Simulation summary

With DFT-LDA, we obtain for BaTiF6 (Fm-3m) a volume of 21 Å³ per atom.
Calculations on MgZn3O4 (P3m1) (+2.25% uniaxial strain along [0001]) with rigid-ion Morse (force field) yield an energy relative to the unstrained cell of 1.744 meV/atom and a uniaxial stress, positive in tension of 2.256 GPa.